TlLa₂NaS₄ (space group P2/m, no. 10) by PBEsol → mean atomic volume 26.8 Å³ per atom
(101̄0) Fe₆SiGe₂ surface (space group P6̄2m, no. 189), film 16.7 angstroms in thickness by HSE06 → vacuum work function 4.52 eV
CuYCd (space group P6̄2m, no. 189) by PET-MAD-S 1.6 (machine-learned potential) → mean atomic volume 20.7 Å³ per atom
TaW6Mo (space group Cmmm), neutral W vacancy (site 2 of 3), 32-atom cell by HSE06 → near-Fermi-level density of states (DOS, window half-width ≈ 0.4 eV) 0.362 states/eV per atom
TaSi₂ (space group P3₁12, no. 151), gold-on-tantalum substitution, 1-in-9 replacement by SCAN+rVV10 (remark: doubtful: it includes the strain energy of another functional's geometry) → substitutional energy 3.50 eV
Co2PtNi3 (space group Amm2) by PBEsol (remark: without LO-TO splitting) → top zone-centre optical mode 285 cm^-1
Cu₃Ni₄ (space group I4/mmm, no. 139) by PBEsol → mean atomic volume 10.7 Å³ per atom
NiCoHf₂ (space group P4/mmm, no. 123) by BEEF-vdW → near-Fermi-level density of states (DOS, window half-width ≈ 0.4 eV) 0.985 states/eV per atom
rock-salt CaO (space group Fm-3m), Au substituting for Ca, 1 in 16 by TM → substitutional energy 6.98 eV
MgBaO₂ (space group P3₁21, no. 152) by r2SCAN → mean atomic volume 17.0 Å³ per atom
Sn₂HfSe₆ (space group R3̄, no. 148), nanosheet, layer number N = 1 by mBEEF → calculated minimum direct band gap 1.078 eV
Nb₂AsP (space group Pc, no. 7), hafnium-on-niobium substitution (next to 1 As and 5 P), 1-in-16 replacement by PET-OMat-S (machine-learned potential) → substitutional energy -0.50 eV
La2BiO5 (space group C2), neutral O interstitial, 32-atom cell, from the pure elements by r2SCAN (remark: doubtful: a reported test of magnetic order or of stability may not show what is said of it) → ΔE_f -1.10 eV
(101̄0) FeMnAs surface (space group P6̄2m, no. 189), film 5.4 angstroms in thickness by PBEsol → magnetization M 1.71 Bohr magnetons per atom
AlCuNi₂ (space group R3̄m, no. 166), silicon-on-aluminum substitution, doped with 25% silicon by BEEF-vdW → near-Fermi-level density of states (DOS, window half-width ≈ 0.4 eV) 0.988 states/eV per atom
VTi₃Si₂Ge₂ (space group Pmmm, no. 47) by PBEsol → near-Fermi-level density of states (DOS, window half-width ≈ 0.4 eV) 0.661 states/eV per atom